Q: What does r2SCAN + spin-orbit coupling give for Sr₆SbAs₂P (No. 14)?
A: The valence spin splitting is 0.00 meV, the valence spin splitting coefficient α is 0.00 eV Å, the conduction spin splitting is 0.00 meV and the conduction spin splitting coefficient α is 0.00 eV Å.

Task: estimate the DFT-HSE06 result for Cs₄Mn₃F₁₀ (No. 139).
Answer: computed least direct gap 5.71 eV

Task: estimate the DFT-HSE06 result for β-SrCN₂ (No. 166).
Answer: computed least direct gap 5.37 eV and computed band gap with spin-orbit coupling 4.36 eV

Task: estimate the DFT-r2SCAN result for BiAuO2 (P21/m).
Answer: r2SCAN gap without the coupling 1.31 eV

Task: estimate the DFT-r2SCAN result for Sc₅SnSe₄ (No. 87).
Answer: field gradient Vzz (Sn) 0.72 ×10²¹ V/m², field gradient's asymmetry (Sn) 0.00, field gradient Vzz (Se) -1.01 ×10²¹ V/m² and field gradient's asymmetry (Se) 0.03

Q: What does DFT-r2SCAN give for Mg₂NiGa₂ (No. 12)?
A: The wavelength (dip in reflectance) is 490 nm and the reflectance (dip in reflectance) is 53 %.

Task: estimate the DFT-r2SCAN result for Ru₅ZnSi₄ (No. 123).
Answer: field gradient Vzz (Zn) 1.46 ×10²¹ V/m², field gradient's asymmetry (Zn) 0.00, quadrupole coupling size (Zn) 4.32 MHz and highest NQR line (Zn) 1.30 MHz

Q: What does DFT-r2SCAN give for Lu2FeAl4Ge2 (I4/mmm)?
A: The field gradient Vzz (Al) is 3.92 ×10²¹ V/m², the field gradient's asymmetry (Al) is 0.98, the quadrupole coupling size (Al) is 13.9 MHz, the highest NQR line (Al) is 3.69 MHz, the field gradient Vzz (Ge) is 2.39 ×10²¹ V/m² and the field gradient's asymmetry (Ge) is 0.02.

Q: What does DFT-r2SCAN give for SrRuSbO₆ (No. 149)?
A: The largest spin moment within a sphere is 1.57 μB.

Task: estimate the DFT-r2SCAN result for MgRh2Zn (Fm-3m).
Answer: wavelength (dip in reflectance) 580 nm and reflectance (dip in reflectance) 46 %

Task: estimate the DFT-r2SCAN result for V₂WFe (No. 123).
Answer: magnetisation 0.14 T and spin polarisation at Fermi level 30 %

Task: estimate the r2SCAN shifted to the HSE06 gap result for Sr8Ga16S31 (P1).
Answer: refractive index at long wavelengths 2.25, electronic permittivity 5.06, refractive index at 589 nm 2.36, birefringence at long wavelengths 0.158, birefringence at 589 nm 0.213 and Abbe number 12

Q: What does DFT-r2SCAN give for CoPt₅As (No. 123)?
A: The electrons per atom (filled shells, As 4p) is 3.5 and the band centre from the Fermi level (filled shells, As 4p) is -5.59 eV.

Task: estimate the DFT-r2SCAN result for GdCu(SeO3)2Cl (P-1).
Answer: energy above hull 2 meV/atom, cohesive energy 4.40 eV/atom and density 5.01 g/cm³

Task: estimate the DFT-r2SCAN result for LaY₃ (No. 194).
Answer: states at the Fermi level per eV per atom of its element (La 5d) 0.92, states at the Fermi level per eV per atom of its element (La 4f) 0.082 and states at the Fermi level per eV per atom of its element (Y 4d) 0.75

Q: What does r2SCAN+rVV10 give for Rb₃BiCl₆ (No. 14)?
A: The computed band gap is 4.56 eV.

Q: What does DFT-r2SCAN give for Tl₂ScIO₈ (No. 65)?
A: The electron effective mass is 0.29 electron masses.

Task: estimate the DFT-r2SCAN result for Ba₃CdIrO₆ (No. 167).
Answer: mean Bader basin volume (Ba) 23.0 Å³, mean Bader basin volume (Cd) 16.5 Å³, mean Bader basin volume (Ir) 11.9 Å³ and mean Bader basin volume (O) 13.3 Å³

Q: What does DFT-r2SCAN give for Mg₉InBi₂ (No. 123)?
A: The nearest neighbours (Mg–In) is 3.11 Å, the nearest neighbours (Mg–Mg) is 3.11 Å and the nearest neighbours (Mg–Bi) is 3.20 Å.

Task: estimate the r2SCAN+rVV10 result for Cu3CdCl8 (C2/m).
Answer: hole mass (along b) 0.85 m_e

Q: What does r2SCAN+rVV10 give for Rb₃PbPu₃S₈ (No. 166)?
A: The electrons per atom (filled shells, Rb 4p) is 6.0, the band centre from the Fermi level (filled shells, Rb 4p) is -11.27 eV, the electrons per atom (filled shells, Pb 6s) is 1.9, the band centre from the Fermi level (filled shells, Pb 6s) is -6.49 eV, the electrons per atom (filled shells, Pb 6p) is 1.5 and the electrons per atom (filled shells, Pu 6d) is 2.2.

Task: estimate the DFT-r2SCAN result for ordered Mg₁.₅Zn₀.₅In (No. 123).
Answer: wavelength (dip in reflectance) 740 nm and reflectance (dip in reflectance) 71 %

Q: What does r2SCAN+rVV10 give for Pt₂GeBi₃ (No. 6)?
A: The interband ε2 (0.5 eV) is 37, the interband ε2 (0.75 eV) is 32, the interband ε2 (1 eV) is 32, the interband ε2 (1.25 eV) is 36, the interband ε2 (1.5 eV) is 34 and the interband ε2 (2 eV) is 30.

Q: What does r2SCAN+rVV10 give for C₁₆H₁₈Cu₃N₂O₁₈P₄ (No. 2)?
A: The mean Bader basin volume (N) is 13.3 Å³, the mean Bader basin volume (H) is 4.3 Å³, the mean Bader basin volume (Cu) is 11.8 Å³, the mean Bader basin volume (C) is 9.2 Å³, the mean Bader basin volume (P) is 3.5 Å³ and the mean Bader basin volume (O) is 16.0 Å³.